CaCoSi (P4/nmm) | r2SCAN | formation energy per atom: -0.49 eV atom⁻¹
GaAl2N3 (P31m) | HSE06 (remark: doubtful: it includes the strain energy of another functional's geometry) | formation energy per atom: -1.24 eV atom⁻¹
NbMoGe4 (C2/m) | rev-vdW-DF2 (remark: doubtful: it includes the strain energy of another functional's geometry) | formation energy per atom: -0.24 eV atom⁻¹
La3Pd2CuIn3 (P-62m) | HSE06 (remark: doubtful: it includes the strain energy of another functional's geometry) | formation energy per atom: -0.83 eV atom⁻¹
Rh2NiAl4 (R-3m) | PET-OMat-S (machine-learned potential) | formation energy per atom: -0.81 eV atom⁻¹
MgLa2SiO6 (I4/m) | optPBE-vdW (remark: doubtful: it includes the strain energy of another functional's geometry) | formation energy per atom: -3.40 eV atom⁻¹
FeNi4Al3 (Cmmm) | MS-PBEl (remark: not the ground state; doubtful: it includes the strain energy of another functional's geometry) | formation energy per atom: -0.54 eV atom⁻¹
Mg4HgSeTe4 (I-4) | LDA (remark: doubtful: it includes the strain energy of another functional's geometry) | formation energy per atom: -0.76 eV atom⁻¹
Zr5Ru (P4/mmm) | LDA (remark: doubtful: it includes the strain energy of another functional's geometry) | formation energy per atom: -0.18 eV atom⁻¹
ScTiP (P4/nmm) | HSE06 (remark: doubtful: it includes the strain energy of another functional's geometry) | formation energy per atom: -1.26 eV atom⁻¹
Cd3Zn2Se3TeS (Cm) | PBEsol+D3(BJ) (remark: doubtful: it includes the strain energy of another functional's geometry) | formation energy per atom: -0.45 eV atom⁻¹
Hf2Ag7Au (Amm2) | SOGGA | formation energy per atom: -0.02 eV atom⁻¹
Ca3Ag2F8 (P2/m) | LDA (remark: doubtful: it includes the strain energy of another functional's geometry) | formation energy per atom: -3.04 eV atom⁻¹
BaFeP (P4/nmm) | PBEsol | formation energy per atom: -0.85 eV atom⁻¹
cotunnite HfO2 | PBEsol | formation energy per atom: -3.48 eV atom⁻¹; vs experimental value: HfO2 (phase not stated): formation enthalpy -271 kcal/mol (298 K)
Ca2ZnNBi (P21/m) | MS-B86bl (remark: doubtful: it includes the strain energy of another functional's geometry) | formation energy per atom: -0.61 eV atom⁻¹
Sr2Cu6As5 (I4/mmm) | PBEsol | formation energy per atom: -0.40 eV atom⁻¹
PtNi2Ag3O6 (C2/m) | PBEsol | formation energy per atom: -0.54 eV atom⁻¹
CeGaO3 (Pnma) | r2SCAN | formation energy per atom: -2.92 eV atom⁻¹
GaTeSiAs (P3m1), sheet, 1 layer | r²SCAN+D3(BJ) | formation energy per atom: -0.12 eV atom⁻¹
Zn4Cd6SeSTe8 (P1) | LDA (remark: doubtful: it includes the strain energy of another functional's geometry) | formation energy per atom: -0.33 eV atom⁻¹
Mo2As3 (C2/m) | LDA (remark: doubtful: it includes the strain energy of another functional's geometry) | formation energy per atom: -0.29 eV atom⁻¹
Zr5Se7O (R3m) | r2SCAN | formation energy per atom: -1.79 eV atom⁻¹
TiPtIn (P-62m) | MACE-MPA-0 (machine-learned potential) | formation energy per atom: -0.57 eV atom⁻¹
Sc4Hf4BiAs3 (I4mm) | r2SCAN | formation energy per atom: -0.82 eV atom⁻¹
CuSnBiTe3 (P21/m) | BEEF-vdW (remark: doubtful: it includes the strain energy of another functional's geometry) | formation energy per atom: -0.12 eV atom⁻¹
Ti3Nb3GeSi2 (P-62m) | PBEsol | formation energy per atom: -0.69 eV atom⁻¹
Rb3KNa2Li2Te4 (Fmm2) | SCAN (remark: doubtful: it includes the strain energy of another functional's geometry) | formation energy per atom: -1.18 eV atom⁻¹
V5WRu4 (P4/mmm) | r²SCAN+SOC (remark: doubtful: it includes the strain energy of another functional's geometry) | formation energy per atom: -0.27 eV atom⁻¹
SnPb3Se2Te2 (Fmm2) | SCAN+rVV10 | formation energy per atom: -0.40 eV atom⁻¹
YLuZr2Co2Ni2Al2 (Pmm2) | PBEsol | formation energy per atom: -0.48 eV atom⁻¹
Sb2SeTe2 (P2/m) | PET-OMAD-S+D3(BJ) (machine-learned potential) | formation energy per atom: -0.15 eV atom⁻¹